{"compound": "WPd2Au", "space_group": "R-3m", "method": "DFT (r2SCAN)", "number of 5d electrons per tungsten atom in filled states": 4.8, "DOS-weighted average of E − EF over occupied W 5d states [eV]": -2.97, "number of 4d electrons per palladium atom in filled states": 9.2, "DOS-weighted average of E − EF over occupied Pd 4d states [eV]": -3.19, "number of 5d electrons per gold atom in filled states": 9.7, "DOS-weighted average of E − EF over occupied Au 5d states [eV]": -4.44}
{"compound": "C₁₈H₂₈Br₂O₂", "space_group": "P1̄", "method": "r2SCAN+rVV10", "mean Bader charge on carbon atoms [e]": 0.12, "mean Bader charge on hydrogen atoms [e]": 0.01, "mean Bader charge on oxygen atoms [e]": -1.16, "mean Bader charge on bromine atoms [e]": -0.06}